First-principles data

When an O atom (bonded to 2 Ga and 1 Zn; 2.76 Å from the defect) at interstitial H (charge -1; as a hydroxyl; nearest metals Zn at 2.3 Å, Ga at 2.5 Å, In at 2.7 Å, In at 3.0 Å and Ga at 3.1 Å) in amorphous indium gallium zinc oxide with an atomic ratio of In:Ga:Zn = 2:3:1 is calculated with HSE06 on r²SCAN geometries (remark: such values missed their lab check; a learned potential made the glass; it may ionize in a larger cell; metals trap two of the electrons, and in HSE06 such forms are almost never as stable as charge +1; includes a lasting rearrangement of the glass), the C_Q (e²qQ/h) of ¹⁷O is 5.19 MHz.
We ran HSE06 on r²SCAN geometries on an O atom (bonded to 2 Ga and 1 Zn; to 2 Ga and 2 Zn without the defect; 2.56 Å from the defect) at an O vacancy (charge 0; the missing O was bonded to 3 Ga; nearest metals Ga at 1.4 Å, Ga at 1.5 Å, Ga at 2.8 Å, Ga at 3.4 Å and Ga at 3.6 Å) in amorphous Ga-Zn oxide (Ga:Zn = 2:1) (remark: such values missed their lab check; a learned potential made the glass; includes a lasting rearrangement of the glass) and found that its C_Q (e²qQ/h) of ¹⁷O is 3.38 MHz.
We ran LAK on r²SCAN geometries on an O atom (bonded to 4 In; 3.28 Å from the defect) at an O vacancy with one H 2.3 Å away (charge -1; as H on metal; the missing O was bonded to 1 In, 2 Ga and 1 Zn; the metals nearest to the vacant site are Ga at 1.6 Å, In at 1.7 Å, Ga at 2.5 Å, Zn at 2.6 Å and In at 3.7 Å) in amorphous In-Ga-Zn oxide (In:Ga:Zn = 1:2:1) (remark: such values missed their lab check; a learned potential made the glass; metals trap two of the electrons, and in HSE06 such forms are almost never as stable as charge +1) and found that its C_Q (e²qQ/h) of ¹⁷O is -1.62 MHz.
We ran LAK on r²SCAN geometries on an O atom (bonded to 1 In and 3 Zn; 3.39 Å from the defect) at an O vacancy with one H 3.9 Å away (charge -1; as H on metal; the missing O was bonded to 1 In and 3 Zn; the metals nearest to the vacant site are In at 1.7 Å, Zn at 1.8 Å, In at 2.4 Å, In at 2.5 Å and Zn at 3.2 Å) in In-Zn-O in the amorphous phase (In:Zn at. ratio 1:2) (remark: such values missed their lab check; a learned potential made the glass; it may ionize in a larger cell; metals trap two of the electrons, and in HSE06 such forms are almost never as stable as charge +1; includes a lasting rearrangement of the glass) and found that its C_Q (e²qQ/h) of ¹⁷O is 2.39 MHz.
When an O atom (bonded to 1 In and 2 Ga; 2.67 Å from the defect) at interstitial H (charge -1; as H on metal; nearest metals In at 1.8 Å, Ga at 2.9 Å, Ga at 3.0 Å, Ga at 3.2 Å and Ga at 3.3 Å) in amorphous In-Ga oxide (In:Ga = 1:1) is calculated with HSE06 on r²SCAN geometries (remark: such values missed their lab check; a learned potential made the glass; usually not the lowest form at this charge), the C_Q (e²qQ/h) of ¹⁷O is 6.80 MHz.
We ran LAK on r²SCAN geometries on an O atom (bonded to 4 Zn; 3.56 Å from the defect) at interstitial H (charge -1; as a hydroxyl; nearest metals Zn at 2.4 Å, Zn at 2.5 Å, Ga at 2.6 Å, Zn at 2.7 Å and Ga at 3.2 Å) in Ga-Zn-O in the amorphous phase (Ga:Zn at. ratio 1:2) (remark: such values missed their lab check; a learned potential made the glass; the structure isn't a minimum in HSE06; metals trap two of the electrons, and in HSE06 such forms are almost never as stable as charge +1; includes a lasting rearrangement of the glass) and found that its C_Q (e²qQ/h) of ¹⁷O is -1.83 MHz.
We ran LAK on r²SCAN geometries on an O atom (bonded to 1 In and 2 Ga; 3.78 Å from the defect) at an O vacancy (charge +2; the missing O was bonded to 3 Ga; nearest metals Ga at 2.4 Å, Ga at 2.8 Å, Ga at 2.9 Å, Ga at 3.2 Å and Ga at 3.3 Å) in amorphous In-Ga-Zn oxide (In:Ga:Zn = 1:4:1) (remark: such values missed their lab check; a learned potential made the glass; includes a lasting rearrangement of the glass) and found that its C_Q (e²qQ/h) of ¹⁷O is 4.08 MHz.
We ran LAK on r²SCAN geometries on an O atom (bonded to 2 In, 1 Ga and 1 Zn; to 1 In, 1 Ga and 1 Zn without the defect; 2.65 Å from the defect) at an O vacancy with one H 3.7 Å away (charge -1; as H on metal; the missing O was bonded to 1 In, 1 Ga and 2 Zn; the metals nearest to the vacant site are Ga at 1.2 Å, Ga at 1.7 Å, Ga at 2.8 Å, Zn at 3.0 Å and In at 3.3 Å) in amorphous InGaZnO₄ quenched at 3 K/ps (remark: such values missed their lab check; a learned potential made the glass; it may ionize in a larger cell; metals trap two of the electrons, and in HSE06 such forms are almost never as stable as charge +1) and found that its C_Q (e²qQ/h) of ¹⁷O is -2.70 MHz.
When an O atom (bonded to 3 Ga at 1.82 to 2.05 Å) in amorphous In-Ga oxide (In:Ga = 1:5) (defect-free, quenched sample 3) is calculated with r²SCAN with semicore states (remark: such values missed their lab check; a learned potential made the glass), the C_Q (e²qQ/h) of ¹⁷O is 5.01 MHz.
When an O atom (bonded to 3 In and 1 Ga; 2.78 Å from the defect) at an O vacancy (charge 0; the missing O was bonded to 1 In and 2 Ga; nearest metals Ga at 1.5 Å, In at 2.1 Å, Ga at 2.1 Å, In at 3.0 Å and In at 3.5 Å) in In-Ga-O in the amorphous phase (In:Ga at. ratio 2:1) is calculated with LAK on r²SCAN geometries (remark: such values missed their lab check; a learned potential made the glass), the C_Q (e²qQ/h) of ¹⁷O is 2.03 MHz.
We ran HSE06 on r²SCAN geometries on an O atom (bonded to 3 Ga; 2.96 Å from the defect) at an O vacancy (charge +2; the missing O was bonded to 3 Ga; nearest metals Ga at 1.9 Å, Ga at 2.6 Å, Ga at 2.8 Å, Ga at 3.0 Å and Ga at 3.0 Å) in Ga-Zn-O in the amorphous phase (Ga:Zn at. ratio 5:1) (remark: such values missed their lab check; a learned potential made the glass; includes a lasting rearrangement of the glass) and found that its C_Q (e²qQ/h) of ¹⁷O is 4.55 MHz.
We ran r²SCAN on an O atom (bonded to 1 In and 3 Zn; 3.81 Å from the defect) at interstitial H (charge +1; as a hydroxyl; nearest metals Zn at 2.4 Å, Zn at 2.4 Å, In at 2.6 Å, Ga at 2.7 Å and In at 2.9 Å) in amorphous In-Ga-Zn oxide (In:Ga:Zn = 5:1:6) (remark: such values missed their lab check; a learned potential made the glass) and found that its C_Q (e²qQ/h) of ¹⁷O is 1.84 MHz and its ηQ is 0.55.
When an O atom (bonded to 2 In and 2 Ga; 2.42 Å from the defect) at an O vacancy (charge +2; the missing O was bonded to 1 In, 2 Ga and 1 Zn; nearest metals In at 2.1 Å, Zn at 2.3 Å, Ga at 2.4 Å, Ga at 2.4 Å and In at 2.8 Å) in amorphous indium gallium zinc oxide with an atomic ratio of In:Ga:Zn = 1:3:2 is calculated with LAK on r²SCAN geometries (remark: such values missed their lab check; a learned potential made the glass), the C_Q (e²qQ/h) of ¹⁷O is -2.62 MHz.
We ran LAK on r²SCAN geometries on an O atom (bonded to 3 In and 1 Ga; 3.99 Å from the defect) at an O vacancy (charge 0; the missing O was bonded to 2 In and 1 Ga; nearest metals In at 1.4 Å, Ga at 1.8 Å, In at 2.9 Å, In at 3.3 Å and Zn at 3.5 Å) in amorphous indium gallium zinc oxide with an atomic ratio of In:Ga:Zn = 3:1:1 (remark: such values missed their lab check; a learned potential made the glass; includes a lasting rearrangement of the glass) and found that its C_Q (e²qQ/h) of ¹⁷O is -2.31 MHz.
When an O atom (neighbours Zn at 1.91 Å (which has 5 O), Zn at 1.96 Å (4 O), In at 2.12 Å (5 O); 2.52 Å from the defect) at interstitial H (charge -1; as H on metal; nearest metals Zn at 1.8 Å, In at 1.9 Å, Zn at 2.3 Å, Zn at 2.9 Å and In at 3.5 Å) in In-Zn-O in the amorphous phase (In:Zn at. ratio 2:1) is calculated with LAK on r²SCAN geometries (remark: such values missed their lab check; a learned potential made the glass; usually not the lowest form at this charge), the C_Q (e²qQ/h) of ¹⁷O is 2.39 MHz and the ηQ is 0.53.
We ran LAK on r²SCAN geometries on an O atom (bonded to 1 In, 1 Ga and 2 Zn; 2.90 Å from the defect) at interstitial H (charge -1; as H on metal; nearest metals Zn at 1.7 Å, In at 1.9 Å, Zn at 2.9 Å, Zn at 3.4 Å and Ga at 3.5 Å) in amorphous indium gallium zinc oxide with an atomic ratio of In:Ga:Zn = 2:1:3 (remark: such values missed their lab check; a learned potential made the glass; usually not the lowest form at this charge; includes a lasting rearrangement of the glass) and found that its C_Q (e²qQ/h) of ¹⁷O is -1.89 MHz.